Formula & Symmetry & Theory & Remark & Enthalpy of formation [eV/atom] \\
\hline
vacancy-ordered double perovskite Rb$_2$ZrCl$_6$ & Fm-3m, cubic & MS1 & - & -2.10 \\
In4AlN3P2 & R3m & r2SCAN+rVV10 & - & -0.20 \\
La$_4$Pd$_4$Zn$_3$Sn & Pm, monoclinic & PET-MAD-S 1.6 (machine-learned potential) & - & -0.78 \\
Cu$_5$Pd$_3$Sn$_3$ & Cm, monoclinic & LDA & doubtful: it includes the strain energy of another functional's geometry & -0.17 \\
HfNb$_3$CN$_2$ & Imm2, orthorhombic & r2SCAN+rVV10 & - & -1.16 \\
La$_2$Rh$_3$Hg & R-3m, rhombohedral & r2SCAN & - & -0.61 \\
Fe$_2$AsPSe$_2$ & P2$_1$, monoclinic & r2SCAN & - & -0.23 \\
CaLaCo4Ge4 & P4/mmm & HSE06 & doubtful: it includes the strain energy of another functional's geometry & -0.33 \\
SrCoNi$_2$ & R-3m, rhombohedral & MACE-MPA-0 (machine-learned potential) & - & 0.01 \\
Pd$_5$Ag$_4$Zn & P4/mmm, tetragonal & HSE06 & doubtful: it includes the strain energy of another functional's geometry & -0.26 \\
Sr2CaMgCu4P4 & C2/m & r2SCAN & - & -0.84 \\
Cd$_2$ZnS$_2$Te & P3m1, trigonal & LDA & doubtful: it includes the strain energy of another functional's geometry & -0.49 \\
kagome-staircase Ni$_3$V$_2$O$_8$ & - & SOGGA & doubtful: it includes the strain energy of another functional's geometry & -1.59 \\
Mg$_7$HgS$_2$Te$_6$ & Pm, monoclinic & LDA & doubtful: it includes the strain energy of another functional's geometry & -0.87 \\
Sc$_6$ON$_4$ & C2/m, monoclinic & HSE06 & - & -2.12 \\
NbSn2 & I4/mcm & r2SCAN+rVV10 & doubtful: it includes the strain energy of another functional's geometry & -0.13 \\
Sc5BiSb3Te & Cm & MACE-MPA-0 (machine-learned potential) & - & -0.95 \\
Pd4Ni & I4/m & SevenNet-l3i5 (machine-learned potential) & - & 0.04 \\
BaBi$_2$O$_6$ & P-31m, trigonal & HSE06 & - & -1.32 \\
Ca$_2$Co$_4$Ge$_3$P & P4mm, tetragonal & HSE06 & doubtful & -0.40 \\
Sn4S5 & I4/m & HSE06 & doubtful: it includes the strain energy of another functional's geometry & -0.31 \\
Fe$_2$Pt$_3$ & Fdd2, orthorhombic & mBEEF & doubtful: it includes the strain energy of another functional's geometry & -0.27 \\
CaRuGa$_2$ & R-3m, rhombohedral & PBEsol & - & -0.34 \\
Cs$_2$InBr$_4$Cl & I4mm, tetragonal & HSE06 & - & -1.58 \\
In$_4$AlP$_4$As & I-4m2, tetragonal & PBEsol & - & -0.26 \\
Hg$_2$ZnCd$_7$S$_4$Se$_6$ & Cm, monoclinic & PBEsol & - & -0.50 \\
YAsO & Imm2 & LDA & - & -2.57 \\
PdAgZnIn & F-43m, cubic & PBEsol & - & -0.27 \\
Be$_2$Zn$_2$Te$_3$Se & Pm, monoclinic & PET-MAD-S 1.6+D3(BJ) (machine-learned potential) & - & -0.56 \\
MgZrCo2 & Fm-3m & LDA & doubtful: it includes the strain energy of another functional's geometry & -0.09 \\
CaMg$_5$Pt$_6$ & Cmmm, orthorhombic & r2SCAN & - & -0.87 \\
MgIrZn & I4mm, tetragonal & r2SCAN+SOC & doubtful: it includes the strain energy of another functional's geometry & -0.30 \\